Calculated properties

At the HSE06, on the structure from r²SCAN level, GaF3 [R-3c] shows an electronic permittivity in HSE06 of 2.16.
At the HSE06, on the structure from r²SCAN+rVV10 level, ordered KBr0.5Cl2.5 [C2/m] shows an electronic permittivity in HSE06 of 3.20.
At the HSE06, on the structure from r²SCAN level, 3R β-CuSCN shows an electronic permittivity in HSE06 of 4.02.
According to HSE06, on the structure from r²SCAN, Pb3Ti3O6(BO3)2 [P31m] has an electronic permittivity in HSE06 of 4.66.
According to HSE06, on the structure from r²SCAN+rVV10, SnP2O7 [R-3] has an electronic permittivity in HSE06 of 2.53.
According to HSE06, on the structure from r²SCAN, Ba[BO(OH)2]2 [C2/m] has an electronic permittivity in HSE06 of 2.41.
At the HSE06, on the structure from r²SCAN level, Ca(ClO2)2 [C2/m] shows an electronic permittivity in HSE06 of 2.87.
At the HSE06, on the structure from r²SCAN level, Sr(SCN)2 [P-4m2] shows an electronic permittivity in HSE06 of 3.01.
At the HSE06, on the structure from r²SCAN+rVV10 level, MoO3·H2O [Cmc21] shows an electronic permittivity in HSE06 of 3.74.
According to HSE06, on the structure from r²SCAN+rVV10, K2BeF4 [Pnma] has an electronic permittivity in HSE06 of 1.91.
At the HSE06, on the structure from r²SCAN level, cubic LiZnSb shows an electronic permittivity in HSE06 of 13.81.
According to HSE06, on the structure from r²SCAN, cubic Cs3AlF6 [Fm-3m] has an electronic permittivity in HSE06 of 2.17.
At the HSE06, on the structure from r²SCAN+rVV10 level, Ba2ZnO2I2 [C2/m] shows an electronic permittivity in HSE06 of 3.91.
According to HSE06, on the structure from r²SCAN, tetragonal PtS has an electronic permittivity in HSE06 of 10.44.